Formula & Symmetry & System & Method & Remark & Surface energy [J/m²] \\
\hline
NbNiAs (niobium nickel arsenide) & Pnma & (100) slab, d$_{slab}$ = 6.2 Å & PET-OMat-S (machine-learned potential) & - & 2.00 \\
NaRhS$_2$ (sodium rhodium sulfide) & P$\bar{3}$m1 & (11$\bar{2}$0) slab, d$_{slab}$ = 3.6 Å & HSE06 & doubtful: it includes the strain energy of another functional's geometry & 0.96 \\
NbGa & I41/amd & (001) surface, 14.8 Å film & r²SCAN & - & 2.31 \\
(11$\bar{2}$0) BeCd$_3$S$_2$Te$_2$ surface & R3m & d$_{slab}$ = 10.5 Å & HSE06 & - & 0.23 \\
MgTi$_4$N$_5$ (magnesium titanium nitride) & Immm & (010) slab, d$_{slab}$ = 8.4 Å & PBEsol & - & 1.35 \\
TiRuO3 & P21/m & (100) surface, 10.4 Å film & PBEsol & - & 1.29 \\
(100) intermetallic Fe$_4$Pd$_4$Ni surface & I4/mmm & d$_{slab}$ = 8.0 Å & r²SCAN & doubtful: it includes the strain energy of another functional's geometry & 1.87 \\
(10$\bar{1}$0) intermetallic BaRh$_2$Zn surface & R$\bar{3}$m & d$_{slab}$ = 7.7 Å & HISS+SOC & doubtful: it includes the strain energy of another functional's geometry & 1.14 \\
Zr$_3$O (zirconium oxide) & R$\bar{3}$c & (10$\bar{1}$0) slab, d$_{slab}$ = 6.5 Å & r2SCAN+rVV10 & doubtful: it includes the strain energy of another functional's geometry & 2.12 \\
ZrCoGe & Pnma & (100) surface, 13.0 Å film & HSE06 & doubtful: it includes the strain energy of another functional's geometry & 2.21 \\
SrV$_2$O$_6$ (strontium metavanadate) & C2/c & (001) slab, d$_{slab}$ = 11.2 Å & HSE06 & doubtful: it includes the strain energy of another functional's geometry & 0.41 \\
(101) intermetallic TiW$_4$ surface & I4/m & d$_{slab}$ = 8.6 Å & r²SCAN & - & 3.64 \\
WPd3 & I4/mmm & (100) surface, 5.8 Å film & PBEsol & - & 2.55 \\
MgCdSe$_2$ (magnesium cadmium selenide) & Cm & (010) slab, d$_{slab}$ = 10.6 Å & LDA & doubtful: it includes the strain energy of another functional's geometry & 0.55 \\
(101) intermetallic Y$_5$Au$_4$Al surface & P4/mmm & d$_{slab}$ = 7.0 Å & HSE06 & doubtful: it includes the strain energy of another functional's geometry & 1.30 \\
Nb5Ru3 & P4/mmm & (110) surface, 9.0 Å film & HSE06 & doubtful: it includes the strain energy of another functional's geometry & 2.36 \\
(100) intermetallic W$_2$Al$_5$ surface & P4/mbm & d$_{slab}$ = 4.6 Å & PBEsol & - & 2.15 \\
MoPtNi2 & I4/mmm & (100) surface, 9.3 Å film & LDA & doubtful: it includes the strain energy of another functional's geometry & 2.90 \\
(001) CsAuTeSe$_2$ surface & C2/c & d$_{slab}$ = 7.3 Å & r²SCAN & - & 0.11 \\
(11$\bar{2}$0) intermetallic Ag$_6$InAl surface & R$\bar{3}$ & d$_{slab}$ = 7.6 Å & MACE-MPA-0 (machine-learned potential) & - & 0.66 \\
(010) honeycomb layered Na$_3$SbCo$_2$O$_6$ surface & - & d$_{slab}$ = 13.6 Å & HISS & doubtful: it includes the strain energy of another functional's geometry & 0.84 \\
TaNiSi & P-62m & (10-10) surface, 5.3 Å film & SevenNet-l3i5 (machine-learned potential) & - & 2.51 \\
(11$\bar{2}$0) V$_4$InC$_2$Sb surface & P$\bar{6}$m2 & d$_{slab}$ = 6.1 Å & PBEsol & - & 2.22 \\
(11$\bar{2}$0) intermetallic RhCoPt$_2$ surface & R$\bar{3}$m & d$_{slab}$ = 8.1 Å & r²SCAN & doubtful & 2.18 \\
Mg$_3$PtGa$_3$Ge$_2$ (magnesium platinum gallium germanide) & P$\bar{6}$2m & (10$\bar{1}$0) slab, d$_{slab}$ = 17.5 Å & BEEF-vdW & doubtful: it includes the strain energy of another functional's geometry & 0.70 \\
TaFeB$_4$ (tantalum iron boride) & P6/mmm & (11$\bar{2}$0) slab, d$_{slab}$ = 6.2 Å & PBEsol & - & 2.90 \\
(11$\bar{2}$0) intermetallic Co$_4$Pd$_2$Ni surface & R3m & d$_{slab}$ = 5.1 Å & EAM (force field) & - & 1.95 \\
(001) RbInPo surface & Cmcm & d$_{slab}$ = 8.3 Å & PET-MAD-S 1.6 (machine-learned potential) & - & 0.35 \\
Hf2Co6B & Fm-3m & (111) surface, 4.3 Å film & PET-OMat-S (machine-learned potential) & - & 2.19 \\
(100) La$_2$GeS$_5$ surface & Pbam & d$_{slab}$ = 3.9 Å & r²SCAN & - & 0.60 \\
(10$\bar{1}$0) intermetallic BaCu$_2$Al surface & P6$_3$/mmc & d$_{slab}$ = 3.7 Å & PBEsol & - & 1.17 \\
(11$\bar{2}$0) intermetallic MnFe$_2$Ni surface & R$\bar{3}$m & d$_{slab}$ = 3.6 Å & MEAM (force field) & - & 2.04 \\